crystal; symmetry; functional; remark; result
Ce9YO20; P-1, #2; r2SCAN; -; "mean Bader charge (Ce) 2.40 e; mean Bader charge (Y) 2.28 e; mean Bader charge (O) -1.19 e"
Sc2TiCo3; Cmmm, #65; r2SCAN; -; formation energy -0.34 eV/atom
V4CTe5; C2/m, #12; r2SCAN+rVV10; -; volume 21.2 Å³/atom
Au5In4Ga; P1; r2SCAN; -; resistivity times mean free path along worst axis 13.5 ×10⁻¹⁶ Ω m²
Y3HfAl8; R3m, #160; r2SCAN; -; "interband ε2 (0.5 eV) 36; interband ε2 (0.75 eV) 31; interband ε2 (1 eV) 29; interband ε2 (1.25 eV) 29; interband ε2 (1.5 eV) 37; interband ε2 (2 eV) 38"
MnCoRh2; P4/mmm, #123; r2SCAN; metallic, and in good metals electrons carry most of the heat; "bulk over shear modulus 2.10; longitudinal sound speed 5.66 km/s; transverse sound speed 3.06 km/s; mean sound speed 3.41 km/s; Debye temperature 426 K; minimum lattice thermal conductivity 1.2 W/(m K)"
ordered Zr0.25Ti0.75Fe; P4/mmm, #123; r2SCAN; -; states at the Fermi level 0.64 per eV per atom
Ba5TaN5; Pbcm, #57; r2SCAN; -; "mean Bader basin volume (Ba) 26.6 Å³; mean Bader basin volume (Ta) 13.1 Å³; mean Bader basin volume (N) 19.7 Å³"
RbIn(SeO4)2; R-3; r2SCAN; -; calculated band gap 3.75 eV
Ca2Pt6GeAs; Pmmn, #59; r2SCAN; -; "mean Bader charge (Ca) 1.50 e; mean Bader charge (Pt) -0.63 e; mean Bader charge (Ge) 0.55 e; mean Bader charge (As) 0.20 e"
Ca2Mo3O8; P-1, #2; HSE06; -; calculated least direct gap 1.74 eV
V2Cr3Ge; P6_3/mmc, #194; r2SCAN; -; "plasma frequency 2.40 eV; rms Fermi velocity 2.76 ×10⁵ m/s; resistivity times mean free path 24.6 ×10⁻¹⁶ Ω m²; lowest plasma frequency 2.36 eV; highest plasma frequency 2.42 eV; resistivity times mean free path along best axis 24.4 ×10⁻¹⁶ Ω m²"
Cs3LiBr4; Pnma; r2SCAN+rVV10; -; "field gradient Vzz (Li) 0.059 ×10²¹ V/m²; field gradient's asymmetry (Li) 0.90; quadrupole coupling size (Li) 0.057 MHz; highest NQR line (Li) 0.032 MHz"
Zr2TiPt9; P4/mmm, #123; r2SCAN; metallic, and in good metals electrons carry most of the heat; "bulk over shear modulus 2.16; longitudinal sound speed 4.80 km/s; transverse sound speed 2.57 km/s; mean sound speed 2.87 km/s; Debye temperature 340 K; minimum lattice thermal conductivity 0.88 W/(m K)"
YMg2Pt9; R-3m, #166; r2SCAN; -; "colour CIELAB (L*) 84; colour CIELAB (a*) 0.00; colour CIELAB (b*) 5; colour CIELAB (C*) 5"
CrNiPt14; P4/mmm, #123; r2SCAN; -; formation energy -0.11 eV/atom